According to r2SCAN on HSE06 geometries, the V_Ga–Be_Ga complex in wurtzite GaN (charge -2, spin 1, about C1 symmetry, nucleus: N with 3 Ga at 1.92 to 1.93 Å, 3.63 Å from the atom with the most spin) has a quadrupole coupling eQVzz/h of ¹⁴N of 3.52 MHz and a net spin on the atom (in its Voronoi cell) of 0.775 electrons.

According to transition-state theory on RPBE//r2SCAN+rVV10, the reaction O-H* + ZnMe2 → O-ZnMe* + CH4 (first ligand exchange) on α-cristobalite SiO2(101) with 4.9 single silanols per nm² (1.63 nm² cell) (remark: r2SCAN+rVV10 missed its lab check on barriers) has a log10 of the rate of crossing the barrier in s⁻¹ (from the gas at 1 Torr, per free site, 100 °C) of -11.4, a log10 of the rate of crossing the barrier in s⁻¹ (from the gas at 1 Torr, per free site, 200 °C) of -8.8, a log10 of the rate of crossing the barrier in s⁻¹ (from the gas at 1 Torr, per free site, 300 °C) of -7.0 and a log10 of the rate of crossing the barrier in s⁻¹ (from the gas at 1 Torr, per free site, 400 °C) of -5.8.

According to r2SCAN with a full core hole, an O atom (neighbours Ga at 1.89 Å (which has 4 O), Ga at 1.93 Å (4 O), In at 2.30 Å (6 O), In at 2.32 Å (5 O)) in amorphous indium gallium oxide with an atomic In:Ga ratio of 3:1 (defect-free, quenched sample 6, 1 eV broadening, energy scale calibrated to ZnO's measured peak) (remark: such values missed their lab check; a learned potential made the glass) has an onset of the O K-edge absorption (where the cross-section reaches 0.25 Mb) of 532.96 eV, a centroid of the O K-edge absorption (over 528 to 548 eV) of 538.28 eV, a peak energy of the O K-edge absorption (1st of 3 peaks) of 534.9 eV, a peak energy of the O K-edge absorption (2nd of 3 peaks) of 536.9 eV and a peak energy of the O K-edge absorption (3rd of 3 peaks) of 546.3 eV.

At the PBE0-D3(BJ)//ωB97X-D3(BJ) level, the gas-phase protolysis Rh(EtCp)(chd) + PH3 → Rh(PH2)(chd) + EtCpH (EtCpH: 1-ethylcyclopentadiene, chd: 1,3-cyclohexadiene) (remark: the same calculation in ωB97M-V missed its lab check on transition metals' reaction enthalpies) shows a reaction enthalpy at 298 K of 164.3 kJ/mol.

According to r2SCAN+rVV10, the reaction PH2C(CH3)3(g) → PHC(CH3)3* + H* (dissociative adsorption) at the two atoms of one dimer (bare As and bare As) on clean GaAs(001)-β2(2×4) (the dimer is a top one, 2.55 nm² cell) (remark: not checked against measurements; the adsorbed state is at another site) has an adsorption energy before reaction (negative if bound) of -1.38 eV.

According to PBEsol on rescaled r2SCAN geometries, cleavage through a sheet of Mn on Co sites in the (111) plane of CoSi2 (Fm-3m) (fluorite-type structure, 2.05 Mn per nm² or 1 per 4 primitive cells of the plane, neutral cell, cut between atomic planes 1.53 Å apart, with Si outermost on both sides) (remark: not checked against measurements) has a change in the relaxed work of separation per Mn atom (its segregation energy from the crystal to the new surface, negative if it embrittles) of -0.05 eV, a relative change in the relaxed work of separation (from the pure crystal's) of -0.5 % and a relaxed work of separation (both faces together) of 3.41 J/m².

According to RPBE on r2SCAN+rVV10 geometries, a shorted capacitor of polar (Pca21) Hf0.5Zr0.5O2 (001) between O-ended RuO2(100) electrodes (8 cation planes thick, ordered alloy, rutile RuO2 strained to fit the film, abrupt single-domain model, polarization counted from cubic fluorite, with 1 O removed for each outermost cation at its top interface, polarized away from the top interface) (remark: not checked against measurements; an electrode reconstructed; an energy is sensitive to spin; the reference film became distorted at an interface; includes any change in the interface's reconstruction) has an energy change from the stoichiometric interface (relative to O2 at 0 K, uncorrected) of 2.08 eV per O removed.

According to DD-PBE0, substitutional F on the O site in amorphous In-Zn-O (In:Zn = 1:2) (remark: a learned potential made the glass; not checked against measurements) has a standard deviation over sites of the reaction energy of filling the O vacancy (from ½F2, charge +2 when empty and +1 when filled, Fermi level at the conduction band minimum) of 0.81 eV.

At the PBEsol ΔSCF on r2SCAN+rVV10 geometries level, a C atom (in C6H14NSi; bonded to 3 H and C; one of 4 alike) of reacted SiH3(NiPr2) (split into C6H14NSi (on Ru) and 3 × H (on Ru)) on clean Ru(0001) (coverage 0.99 per nm²) (remark: not checked against measurements; other products may be lower; the hole is probably overscreened in this small cell; a charge-transfer final state, so the main line may lie higher) shows a core-level C 1s binding-energy shift (relative to C bonded to 3 H and C in gaseous SiH3(NiPr2), after adding the adsorbate-free surface's work function) of -0.63 eV.

At the r2SCAN+rVV10 level, the band of the O-H stretch of OH bonded to two Zn (one mode per cell) at the reacting site before the step O-H* + WF6 → O-WF5* + HF on amorphous InGaZnO₄ slab bearing 6.9 OH per square nanometer of surface (1.2 nm² cell) (remark: not checked against measurements; one small patch, and a learned potential made the glass) shows an infrared intensity (per cell, field normal to the surface) of 14 km/mol.

According to PBEsol on r2SCAN geometries, Pd diffusion by exchange with a vacancy in WC (P-6m2) (on W's site, paired with a vacancy of W) (remark: not checked against measurements; activation energies built on it missed their lab check) has a migration barrier (within the (001) plane) of 4.00 eV, a upper bound on the migration barrier (in all three dimensions) of 4.51 eV and a top of the highest hop in which the guest moves (above the lowest guest-vacancy pair) of 3.28 eV.

According to LDA, La/Na-substituted CaTiO₃ in the perovskite structure (1 Ca-site La and 1 Ca-site Na per 8 f.u.) (lowest arrangement found, stress-free, space group Pm, pseudocubic axes a ≤ b ≤ c, single domain at 0 K and fixed strain) (remark: the same calculation in r2SCAN+rVV10 missed its lab check; the perovskite cell's tilts and polarity may come from its cation order; the cell is polar, so this may be a frozen ferroelectric's response; r2SCAN+rVV10 overestimates undoped CaTiO3's permittivity) has a permittivity between fields of ±1 MV/cm (along a) of 133, a polarization induced by 1 MV/cm (along a) of 11.73 μC/cm² and an energy density stored at 1 MV/cm (along a) of 5.21 J/cm³.

According to r²SCAN, B bound to the Mo vacancy in MoN (Pnma) (B next to 3 N, including the vacancy's formation, B taken from B2H6 with release of H2, removed Mo referred to the pure element) (remark: not checked against measurements; the defect's cell may have distorted, which slightly raises its energy) has a solution energy (without zero-point energy) of 1.84 eV and a solution energy (with zero-point energy) of 1.55 eV.

According to r²SCAN, the Ni_Rh defect in RhSi (Pnma) has a Bader charge of Ni of -0.23 e, a magnetic moment of Ni of 0 μB, a relaxation volume of -2.9 Å³, a shortest Ni-Si distance of 2.36 Å and a shortest Ni-Rh distance of 2.77 Å.

At the r2SCAN+rVV10 level, the reaction Zn-O + CH3OH → Zn-OCH3 + H-O of one molecule with one Zn-O bond in glassy Zn₂SiO₄ (at one 2.11 Å bond picked as typical, with the attacked Zn bonded to 4 O, and the leaving O to 1 Si and 3 Zn at angles of 83°, 85° and 125° to the bond, at the transition state) (remark: a learned potential made the glass; other bonds change too; a higher saddle may lie on the way) shows a Bader charge of the attacked Zn of 1.40 e, a Bader charge of the leaving O of -1.49 e, a Bader charge of the molecule's O of -1.23 e and a Bader charge of the transferred H of 0.63 e.

According to GGA-PBEsol, Pd at the Σ13 (431)[-111] symmetric tilt grain boundary in bcc Mo (one solute atom per 1.01 nm²) (remark: the same calculation in r2SCAN missed its lab check) has a segregation energy from a substitutional site in bulk Mo (negative if bound) (most stable site) of -0.80 eV.